Calculated properties

r²SCAN predicts that TiW2Au [P4/nmm] has a mass density of 15.67 g/cm³, a decomposition energy (negative if stable) of 19 meV per atom, a cohesive energy (E_coh) of 6.24 eV atom⁻¹ and a density of states at the Fermi level of 0.38 per eV per atom.
r2SCAN+rVV10 predicts that SrLaMgFeO6 [R3] has a cell volume per atom of 11 Å³ per atom.